Computed values

## La4Pd2Ag5 [P-1], neutral V_Ag (site 3 of 3), 33-atom supercell
rev-vdW-DF2 results
density of states N(E) averaged over approximately E_F ± 0.4 eV: 0.697 states/eV per atom

## LiTl2TiCl6 [R-3], neutral Ti vacancy, 40-atom cell
DFT (r2SCAN) results
density of states N(E) averaged over approximately E_F ± 0.4 eV: 0.002 states/eV per atom
total magnetization of the cell: 0.000 μB
maximum site-projected spin moment: 0.000 μB

## Ti9Zn3C2N [P-3m1]
HISS results
theoretical energy band gap: 0.00 eV

## Hf3PtAl3Ge2 [P31m], neutral Pt_Hf, 27-atom supercell
DFT (r2SCAN) results
mean outward relaxation of the nearest neighbours around the defect: -0.001 angstrom
largest displacement of a host atom: 0.236 angstrom

## TaSn2 [P6422]
r²SCAN-L results
remark: doubtful: it includes the strain energy of another functional's geometry
formation energy from the elements: 0.18 eV/atom

## TaMo2C [P6_3/mmc]
HSE03 results
density of states N(E) averaged over approximately E_F ± 0.2 eV: 0.616 states/eV per atom

## In2GaF6 [C2/m]
DFT (r2SCAN) results
lattice parameter a: 7.996 angstrom
lattice parameter b: 7.228 angstrom
cell parameter along the c axis: 4.847 angstrom
density: 5.295 g/cm³
mean nearest-neighbor separation: 1.940 angstrom
mean nearest-neighbour (NN) distance of gallium for a coordination number of 6: 1.892 angstrom

## Ti8C5 [R-3m], Si_C (site 3 of 3), substitution level 1/10
DFT (r2SCAN) results
lattice parameter a: 6.212 angstrom
cell parameter along the c axis: 14.94 angstrom
average bond length at the dopant site (6 nearest neighbors): 2.315 angstrom
atomic volume change ΔΩ/Ω_0: 3.818 %

## YFe4Sn6 [I-42m], (001) surface, 14.1 Å film
BEEF-vdW results
density of states N(E) averaged over approximately E_F ± 0.2 eV: 0.712 states/eV per atom
spin polarization near the Fermi level: -24.41 %
maximum site-projected spin moment: 2.437 μB

## ZrTiPdIn [P4mm], neutral V_In, 32-atom supercell
MVS results
density of states N(E) averaged over approximately E_F ± 0.4 eV: 1.098 states/eV per atom

## Zr2WSi2 [P4/mbm]
DFT (PBEsol) results
volume per atom: 16.7 Å3/atom

## MgAl2GeO6 [C2/c]
DFT (PBEsol) results
effective mass of electrons: 0.42 m₀

## AlB6N7 [C2], neutral V_N (site 3 of 4), 56-atom supercell
DFT (r2SCAN) results
total magnetization of the cell: 1 μB
maximum site-projected spin moment: 0.101 μB

## IrRhCo2 [I-4m2], (100) surface, 7.2 Å thin film
MGGAC results
density of states N(E) averaged over approximately E_F ± 0.2 eV: 0.931 states/eV per atom
spin polarization near the Fermi level: -29.68 %
maximum site-projected spin moment: 2.148 μB

## AgAl2Te4 [P-42m], neutral Te_i, 28-atom supercell
WC results
density of states N(E) averaged over approximately E_F ± 0.4 eV: 0.321 states/eV per atom

## InGaAl2O6 [C2/c], (100) surface, 8.0 Å film
DFT (PBEsol) results
conduction band minimum below the vacuum level: 5.27 eV